Computed values

crystal & symmetry & case & functional & remark & result & measured \\
\hline
4H-silicon carbide & - & H–N defect pair (H$_{\mathrm{i}}$–N$_{\mathrm{C}}$), 4H host, defect with charge 0 and Cs point-group symmetry & HSE06 at r2SCAN's lattice & - & mean distance from H to 2 Si neighbours (for the defect's H) 1.671 Å; mean distance from N to 2 Si neighbours (for the defect's N) 1.847 Å & - \\
anatase-phase TiO$_{2}$ with 1 Ti replaced by B and 1 O replaced by F in a cell of 8 formula units & - & lowest-energy configuration found, relaxed to zero stress, space group P1, parent anatase axes with a ≤ b, single domain at 0 K and constant strain & r2SCAN+rVV10 with PBEsol's Born charges and ε∞ & this method missed its lab check; the cell is polar, so this may be a frozen ferroelectric's response & lowest principal static permittivity 24.2; middle principal static permittivity 35.6; highest principal static permittivity 48.0 & - \\
Rh self-diffusion along the Σ7 (321)[-111] symmetric tilt grain boundary in fcc Rh & - & - & r2SCAN & this method missed its lab check & formation energy of the Rh vacancy 1.08 eV; formation energy of the Rh self-interstitial 1.77 eV & - \\
elementary step TiF$_{4}$* → TiF$_{3}$* + F* at the N/Ti-terminated (100) surface of TiN & - & - & r2SCAN+rVV10//rev-vdW-DF2 & this method puts whole depositions too far uphill & reaction energy (each species adsorbed separately) 1.34 eV & - \\
ordered Hf$_{0.5}$Zr$_{0.5}$O$_{2}$ & P2$_{1}$ & In substitutional on Zr (InZr), atomically ordered alloy & HSE06 & the host's gap may be too narrow; not checked against measurements & transition level above valence band (+1/-1) 0.93 eV; transition level below conduction band (+1/-1) 4.82 eV & - \\
gas-phase dissociative electron attachment e⁻ + isoprene → CH2CHCCH2 + CH3⁻ & - & parent molecule: 2-methyl-1,3-butadiene & PBE0-D3(BJ)//ωB97X-D3(BJ) & not checked against measurements & thermochemical threshold energy at 0 K 3.77 eV & - \\
reaction of TiBr$_{4}$ with HI to form TiBr$_{3}$I and HBr in the gas phase & - & - & transition-state theory with Eckart tunneling on r2SCAN-D4//ωB97X-D3(BJ) & the same calculation in ωB97M-V missed its lab check on rates & log10 of the rate constant in cm³ molecule⁻¹ s⁻¹ (100 °C, high-pressure limit) -19.8; log10 of the rate constant in cm³ molecule⁻¹ s⁻¹ (200 °C, high-pressure limit) -18.2; log10 of the rate constant in cm³ molecule⁻¹ s⁻¹ (300 °C, high-pressure limit) -17.1; log10 of the rate constant in cm³ molecule⁻¹ s⁻¹ (400 °C, high-pressure limit) -16.3 & - \\
InGaZnO4 & P2/m & P on O's site, Ga and Zn ordered in rows, charge +1, C1 but nearly Cs symmetry, atom: the defect's P, with 1 O, 1 Zn and 2 Ga as neighbours & r2SCAN & the structure may be metastable in r2SCAN & on-site force constant (stiffest axis, with all other atoms held) 26.4 eV/Å²; on-site force constant (middle axis, with all other atoms held) 22.1 eV/Å²; on-site force constant (softest axis, with all other atoms held) 16.4 eV/Å² & - \\
aqueous Ge(SiH$_{3}$)(OH)$_{2}$-SiH$_{3}$ + HF reaction (Ge–Si cleavage, SiGe cluster model) & - & 3 added explicit waters, c(etchant) = 1 mol/L, along the associative path & r2SCAN-D4/SMD//B3LYP-D4 & this method missed its lab check; ωB97M-V's barriers for Ge and SiGe are far above those from measured etch rates & Gibbs energy barrier at 25 °C (largest rise from the reactants or any minimum reached first) 142.8 kJ/mol; log10 of the Eyring rate per bond in s⁻¹ (25 °C, 1 mol/L of etchant) -12.2 & - \\
gaseous InCl2(OMe)⁺ & - & doublet, cation of: dichloro(methoxo)indium & ωB97X-D3(BJ) & - & shortest In-Cl distance (center to ligand) 2.221 Å; longest In-Cl distance (center to ligand) 2.232 Å; In-O distance 2.230 Å; Cl-In-Cl angle 155 degrees; smallest Cl-In-O angle 101 degrees; largest Cl-In-O angle 104 degrees & - \\
zinc-blende BP & F-43m & Sb on B's site, neutral & r2SCAN + T-matrix and Boltzmann transport & this method missed its lab check; rough, as it's largely extrapolated to long waves; rough, as its electronic state depends on the k-points & lattice thermal conductivity at 300 K (1e21 defects/cm³) 30.7 W/(m K) & - \\
anatase-phase TiO$_{2}$ in which 1 Ba and 2 Ta replace Ti atoms in a cell of 16 formula units & - & energetically preferred among sampled configurations, mechanically free, P1 structure, axes a ≤ b of the anatase parent cell & LDA & not checked against measurements; the cell is polar, so this may be a frozen ferroelectric's response; includes local shifts around the defects & ionic polarization from formal charges 4.2 μC/cm² & - \\
wurtzite aluminum nitride & P6$_{3}$mc & H at an interstitial site (H$_{\mathrm{i}}$), net magnetization 1 μB (q = 0), 0 μB (q = -1) & HSE06 & one charge is never the lowest (negative U) & transition level above valence band (0/-1) 2.38 eV; transition level below conduction band (0/-1) 3.21 eV & - \\
layered hexagonal (held flat) AlN with Y on 25% of the cation sites, with the dopants filling whole columns along c & - & stress-free, Al36Y12N48 cell & r2SCAN+rVV10 & - & volume per cation site 23.21 Å³; c/a ratio 1.322 & - \\
isolated He⁰–Mg⁰ atom pair & - & lowest-lying state found, central collision (b = 0), energy in the centre-of-mass frame & scalar-relativistic MP2 & not checked against measurements & distance of closest approach (at 1 eV) 1.841 Å; distance of closest approach (at 3 eV) 1.361 Å; distance of closest approach (at 10 eV) 1.021 Å; distance of closest approach (at 30 eV) 0.768 Å; distance of closest approach (at 100 eV) 0.4973 Å; distance of closest approach (at 300 eV) 0.2864 Å & - \\
amorphous SiO2 with 4.1 F per nm² & - & reaction BuSH → SBu* + H* (by S-H scission, opening one of the surface's Si-O bonds; BuSH = butanethiol), 1.45 nm² cell, gas at 10 Pa & transition-state theory on HSE06-D3(BJ)//r2SCAN+rVV10 & r2SCAN+rVV10 missed its lab check on sticking probabilities; an unconfirmed saddle; one patch of a glass that a learned potential made; the slab has a lower form; with estimated vibrations & Arrhenius activation energy of the reaction from the adsorbed state (250 °C) 1.67 eV; log10 of the rate constant of the reaction from the adsorbed state in s⁻¹ (250 °C) -3.7; log10 of the reverse rate constant in s⁻¹ (250 °C) 0.7; log10 of the forward rate per site in s⁻¹, ignoring the reverse reaction (250 °C) -10.5 & - \\
the gas-phase dissociative electron attachment e⁻ + WO(NH2) → WO + NH2⁻ & - & - & CCSD(T)//ωB97X-D3(BJ) & not checked against measurements; a ground state's spin is unsure & thermochemical threshold energy at 0 K 3.04 eV & - \\
amorphous SiBCN network in which 8% of the atoms are hydrogen (simulation cell Si$_{28}$B$_{24}$N$_{54}$C$_{8}$H$_{10}$) & - & reaction B-N + HF → B-F + H-N of one molecule with one B-N bond, at one 1.45 Å bond picked for a low transition state and for a low product, with the attacked B bonded to 3 N, and the leaving N to 1 H and 2 B at angles of 104° and 118° to the bond & r2SCAN+rVV10 & not checked against measurements; the glass is a bond-switching model; this glass's gap and easiest reactions may be those of defects & energy of the molecule beside the bond before it reacts (relative to the free gas and the empty glass) -0.75 eV & - \\
hydroxylated monoclinic HfO$_{2}$ ($\bar{1}$11) facet with 2.3 terminal OH and 2.3 μ-OH groups per nm² & - & surface Hf atom (bonded to 7 O; 1.8 Å below the adsorbate-free surface's top heavy atom) beside reacted BuPO3H2 (split into C4H10O3P (on Hf) and H (on O)), surface concentration Γ = 0.76 nm⁻² & HSE06 ΔSCF on r2SCAN+rVV10 geometries & its lab check passed, but had no case like this; other products may be lower; less sure for a transition metal in a compound & core-level Hf 4f7/2 binding-energy shift (relative to the substrate's own line) 0.16 eV & - \\
perovskite SrHfO3 with 2 La for Sr and 1 Sr vacancy in 8 formula units & - & lowest arrangement found, stress-free, space group Pm, pseudocubic axes a ≤ b ≤ c & PBEsol & not checked against measurements & lattice constant a 4.052 Å; lattice constant b 4.053 Å; lattice constant c 4.079 Å; volume per formula unit 66.99 Å³; mean bond angle at the anions that join octahedra 155.9 degrees; largest deviation of a cell angle from 90° 0.4 degrees & - \\
wurtzite GaN & P63mc & Ge on Ga's site next to a vacancy of Ga, charge -1, spin 1/2, about Cs symmetry, nucleus: N with 4 Ga at 1.94 to 1.98 Å, 2.97 Å from the atom with the most spin, mean of 2 alike & r2SCAN on HSE06 geometries & in a test radical the isotropic part was over 25% off the all-electron value & isotropic ¹⁴N hyperfine coupling a 4.97 MHz; axial ¹⁴N hyperfine coupling b (A∥ = a + 2b) 2.19 MHz & - \\
orthorhombic (Pca2_1) Hf$_{0.5}$Zr$_{0.5}$O$_{2}$(001) ferroelectric capacitor with W(110) electrodes at zero bias & - & 8 cation planes thick, ordered alloy, bcc W strained to fit the film, abrupt single-domain model, polarization counted from cubic fluorite, with 1/2 O added for each outermost cation at its top interface, at the top electrode & RPBE on r2SCAN+rVV10 geometries & the same calculation in r2SCAN+rVV10 missed its lab check; includes any change in the interface's bonding & change in the electron barrier on polarization switching (pointing away from the electrode minus toward it) 0.25 eV & - \\
splitting of chemisorbed SiHF$_{3}$ into adsorbed SiHF$_{2}$ and a fluorine adatom on Si-terminated NiSi$_{2}$(111) & - & - & harmonic transition-state theory on r2SCAN+rVV10//rev-vdW-DF2 & the same calculation in rev-vdW-DF2 missed its lab check on barriers & log10 of the forward rate constant in s⁻¹ (200 °C) 0.3; log10 of the forward rate constant in s⁻¹ (300 °C) 2.2; log10 of the forward rate constant in s⁻¹ (400 °C) 3.6; log10 of the backward rate constant in s⁻¹ (300 °C, per site at unit coverages) -2.2; log10 of the reaction probability per collision from the gas (300 °C) -11.2 & - \\
the gas-phase dissociative electron attachment e⁻ + TeH(NEtMe) → Te(NEtMe)⁻ + H & - & - & PBE0-D3(BJ)//ωB97X-D3(BJ) & not checked against measurements & thermochemical threshold energy at 0 K 0.85 eV & - \\
Mo(110) with adsorbed BHI & - & - & r2SCAN+rVV10//rev-vdW-DF2 & the same calculation in rev-vdW-DF2 missed its lab check; some starts fell apart, so it may be short-lived & formation energy (against BH3(g), HI(g) and H2(g)) -3.50 eV & - \\
In-Ga-Zn oxide (amorphous, 2:1:1 metal atomic ratio) & - & Ga atom (bonded to 4 O; 3.46 Å from the defect) at interstitial H (charge -1; as H on metal; nearest metals In at 1.8 Å, In at 1.9 Å, Ga at 2.8 Å, In at 3.4 Å and Ga at 3.5 Å) & r2SCAN & not checked against measurements; a learned potential made the glass; usually not the lowest form at this charge; without the cell's charged background, about 0.2 eV higher per unit of positive charge; with the core hole its sign may differ & initial-state Ga 1s binding-energy shift (relative to its element's mean in the defect-free film) 0.20 eV; initial-state Ga 1s binding-energy shift (relative to the same atom without the defect) 0.00 eV & - \\
isolated Se⁰–Sr⁰ atom pair & - & lowest-energy state found, separate α and β spatial orbitals & scalar-relativistic r2SCAN & - & expectation value of S² (0.7 Å apart) 2.00; expectation value of S² (0.8 Å apart) 2.00; expectation value of S² (0.9 Å apart) 2.00; expectation value of S² (1 Å apart) 2.00; expectation value of S² (1.1 Å apart) 2.00; expectation value of S² (1.2 Å apart) 2.00 & - \\
CoSi$_{2}$ (cobalt disilicide) & Fm$\bar{3}$m & (311) surface, outer planes as cut: Si/Co/Si/Si at depths of 0.0/0.4/0.8/1.6 Å & RPBE//rev-vdW-DF2 & not checked against measurements & work function 4.76 eV & CoSi2 (Fm-3m): work function = 4.62 eV (polycrystal) \\
HfO$_{2}$:Al (Pca2₁, 6.25% cation-site substitution, 1.56% of O sites vacant for charge balance) & - & (111) film with ε$_{xx}$ = ε$_{yy}$ = +1% in the film plane, one quasirandom Hf$_{30}$Al$_{2}$O$_{63}$ supercell, monodomain, index 1 for the long axis, index 3 for the polarization direction relative to fluorite & LDA & not checked against measurements & elastic constant C44 76 GPa; elastic constant C55 64 GPa; elastic constant C66 111 GPa & - \\
gas-phase dissociative electron attachment e⁻ + Si(iBu)Cl2 → Si(iBu)Cl + Cl⁻ & - & - & CCSD(T)//ωB97X-D3(BJ) & not checked against measurements & thermochemical threshold energy at 0 K -0.19 eV & - \\
CoCl$_{2}$(10$\bar{1}$4) with a single CoCl$_{2}$ unit added & - & reaction Co* + 2 Cl* + CH4(g) → CoCl(CH3)(g) + HCl(g) at the added Co atom (originally bonded to 4 Cl), periodic surface cell, 1.49 nm² in area & RPBE//r2SCAN+rVV10 & r2SCAN+rVV10 missed its lab check on which materials etch; its electronic state is in doubt & overall reaction energy per atom removed 2.20 eV & - \\
Si (silicon) & Fd$\bar{3}$m & nickel interstitial at the Lomer edge dislocation, Burgers vector 1/2⟨110⟩, line along ⟨110⟩, glide plane (001), core structure: 5/7 ring, one defect per 15.4 Å of line & HSE06 on r2SCAN geometries & the same calculation in r2SCAN missed its lab check; the crystal between the cell's cores is strongly sheared & binding energy to the dislocation (positive if they attract, Fermi level 0.23 eV above the valence band) 0.42 eV; binding energy to the dislocation (positive if they attract, Fermi level 0.93 eV above the valence band) 0.42 eV & - \\